Crystal & Symmetry & Theory & Remark & Maximum zone-center phonon frequency (no LO-TO splitting) [cm^-1] \\
\hline
triclinic C$_4$H$_5$BrN$_2$O & P$\bar{1}$ & r²SCAN+D3(BJ) & without LO-TO splitting & 3620 \\
tetragonal Nb$_3$Te$_2$ & I4/mmm & rev-vdW-DF2 & without LO-TO splitting & 258 \\
cubic VAu$_3$ & Pm$\bar{3}$m & HSE06 & without LO-TO splitting & 169 \\
SrPd2O6 & P-31m & PET-OMat-S (machine-learned potential) & without LO-TO splitting & 586 \\
trigonal Al$_7$Mn$_3$ & P3m1 & PET-OMat-S (machine-learned potential) & without LO-TO splitting & 341 \\
tetragonal PdRu$_8$ & I4/mmm & MACE-MPA-0 (machine-learned potential) & without LO-TO splitting & 186 \\
triclinic Cs$_2$KPb$_2$Cl$_8$ & P$\bar{1}$ & PET-MAD-S 1.6 (machine-learned potential) & without LO-TO splitting & 231 \\
VSi2C3 & Cm & SevenNet-l3i5 (machine-learned potential) & without LO-TO splitting & 813 \\
tetragonal ordered InAlAs$_{0.5}$P$_{2.5}$ & I$\bar{4}$m2 & PBEsol & without LO-TO splitting & 394 \\
trigonal MgYRh$_2$Ga$_2$ & P$\bar{3}$m1 & MACE-MPA-0 (machine-learned potential) & without LO-TO splitting & 270 \\
Cs2AgCuBr6 & I4/mmm & PBEsol & without LO-TO splitting & 249 \\
trigonal Ru$_5$RhPt$_2$ & P3m1 & PET-OMAD-S (machine-learned potential) & without LO-TO splitting & 269 \\
tetragonal Ta$_2$CoIrSi$_2$ & P$\bar{4}$m2 & PBEsol & without LO-TO splitting & 391 \\
Ti3TaIn2C2 & P3m1 & PET-MAD-S 1.6 (machine-learned potential) & without LO-TO splitting & 629 \\
Al8P5As3 & Amm2 & PBEsol & without LO-TO splitting & 447 \\
LaB2C & R-3m & MACE-MPA-0 (machine-learned potential) & without LO-TO splitting & 1320 \\